Computed values

crystal & space group & system & experiment & theory & remark & result \\
\hline
tetragonal Sc$_2$MnFeIr$_2$Al$_2$ & #115 & - & - & rVV10 & - & heat of formation -0.6 eV per atom \\
monoclinic Ca$_2$CuF$_8$ & #12 & +3% (010) biaxial strain & - & r2SCAN & doubtful & shortest Ca nearest-neighbour distance 2.268 Å \\
tetragonal WIr$_2$Co & #123 & - & - & MACE-MPA-0 (machine-learned potential) & - & softest optical mode frequency at q = 0 (negative if unstable) 103.9 cm-1 \\
tetragonal Cs$_2$KWBrCl$_5$ & #107 & - & - & SevenNet-l3i5 (machine-learned potential) & without LO-TO splitting & maximum zone-center phonon frequency (no LO-TO splitting) 290 cm-1 \\
Ca2IrGaO6 & C2/m & -0.75% biaxial strain in the (010) plane & - & r2SCAN & - & lattice parameter a 9.325 Å; lattice parameter b 5.460 Å; lattice parameter c 5.444 Å; crystallographic density D$_x$ 6.452 g/cm^3; mean nearest-neighbor separation 2.028 Å; shortest Ir nearest-neighbour distance 1.970 Å \\
monoclinic Nb$_2$Se$_3$ & #11 & - & - & TM & - & DOS within ~0.2 eV of E$_F$ 0.500 states/eV per atom \\
triclinic ZnAs$_2$F$_{12}$ & #2 & under an applied pressure of 1.5 GPa & - & rev-vdW-DF2 & doubtful & directionally averaged hole effective mass (harmonic mean) 4.404 m_e \\
In4Al2N3As3 & P3m1 & - & - & HSE06 & - & DOS within ~0.4 eV of E$_F$ 0.079 states/eV per atom \\
cubic Laves phase uranium dialuminide & - & uniaxially strained by +0.8% along [001] & - & r2SCAN & - & magnetization M 1.0 μB per atom \\
rhombohedral In$_2$Ga$_3$Al$_2$N$_7$ & #160 & - & - & HSE06 & - & calculated VBM–CBM gap 1.7 eV \\
orthorhombic Nb$_9$Cu & #65 & - & - & r2SCAN & - & DOS within ~0.2 eV of E$_F$ 1.105 states/eV per atom \\
orthorhombic LaCuAg$_3$Si$_2$ & #38 & -3% (001) biaxial strain & - & r2SCAN & - & lattice parameter a 4.075 Å; lattice parameter b 4.186 Å; lattice parameter c 14.60 Å; crystallographic density D$_x$ 7.763 g/cm^3; mean nearest-neighbor separation 2.577 Å; shortest Ag nearest-neighbour distance 2.518 Å \\
monoclinic CoRuCu$_{10}$ & #8 & Imm2 ordering & - & PET-OMat-S (machine-learned potential) & - & mean atomic volume 12 Å3/atom \\
tetragonal MnCu$_4$Hg$_5$ & #123 & +2.4% (001) biaxial strain & - & vdW-DF2 & - & magnetization M 0.4 μB per atom \\
monoclinic TaRh & #11 & - & - & PBEsol+DMFT & - & largest persistent d-electron local moment in the paramagnet 0.064 μB; instantaneous d-shell moment (maximum over sites) 1.258 μB; quasiparticle mass renormalisation 1.037 \\
Co7Ir & I4/mmm & - & - & PBEsol & doubtful: it relaxed to a cell whose proportions differ from the given one's by over 8% & mean atomic volume 11 Å3/atom \\
CeRu2P2 & I4/mmm, #139 & - & - & LDA & - & DOS within ~0.2 eV of E$_F$ 0.908 states/eV per atom \\
orthorhombic NbPd$_2$ & #71 & under an applied pressure of 6 GPa & - & PBEsol & - & mean atomic volume 15 Å3/atom \\
monoclinic Sr$_4$CuAg$_3$Zn$_2$ & #8 & +1% (001) biaxial strain & - & HSE06 & - & DOS within ~0.2 eV of E$_F$ 0.455 states/eV per atom; strain energy 1.122 meV per atom; direction-averaged in-plane stress σ$_{ip}$ (positive for tension) 0.546 GPa \\
trigonal ordered VMoSe$_{0.5}$Te$_{3.5}$ & #156 & - & - & PBEsol+DMFT & - & largest persistent d-electron local moment in the paramagnet 0.769 μB; instantaneous d-shell moment (maximum over sites) 2.017 μB; quasiparticle mass renormalisation 1.707 \\
Ni2CuIn4 & R-3m & - & - & SevenNet-0 (machine-learned potential) & - & bulk modulus 78 GPa \\
orthorhombic Ru$_3$Si$_2$B$_2$ & #65 & - & - & PET-MAD-S 1.6 (machine-learned potential) & - & softest optical mode frequency at q = 0 (negative if unstable) 44.36 cm-1 \\
Ca4Bi2O & I4/mmm & - & - & HSE06 & - & calculated minimum direct energy gap 1.813 eV; directionally averaged hole effective mass (harmonic mean) 0.213 m_e \\
triclinic ordered Ta$_{1.5}$Nb$_{0.5}$Ru & #2 & - & - & MACE-MPA-0 (machine-learned potential) & - & mean atomic volume 17 Å3/atom \\
FeIrPt6 & I4/mmm & - & - & PBEsol & - & mean atomic volume 15 Å3/atom \\
triclinic C$_6$H$_{11}$NSe$_5$ & #1 & under an applied pressure of 4 GPa & - & r2SCAN+D3(BJ) & doubtful & directionally averaged hole effective mass (harmonic mean) 2.127 m_e \\
CaRuN3 & Cmcm & - & - & RPA@r2SCAN & - & heat of formation 0.0 eV per atom \\
rhombohedral KGdTe$_2$ & #166 & - & - & optB86b-vdW+U & - & magnetization M 1.8 μB per atom \\
cubic Sc$_2$Ni$_6$B & #225 & uniaxially strained by +2.4% along [110] & - & r2SCAN & - & mean atomic volume 12 Å3/atom \\
CoAu3Ta4 & P-3m1 & - & - & r2SCAN & - & mean atomic volume 19 Å3/atom \\
cubic quicklime (CaO) & #221 & - & CaO (cubic, Fm-3m): formation enthalpy = -151.9 kcal/mol, or -3.294 eV/atom & LDA & doubtful: it includes the strain energy of another functional's geometry & heat of formation -2.9 eV per atom \\
rhombohedral Sb$_4$Te$_3$ & #166 & - & - & SevenNet-l3i5 (machine-learned potential) & - & C44 19.71 GPa; ν$_{VRH}$ 0.302; longitudinal wave velocity of the polycrystalline aggregate 2.884 km s⁻¹; S-wave velocity of the polycrystalline material 1.537 km s⁻¹; θ$_D$^el 159.1 K \\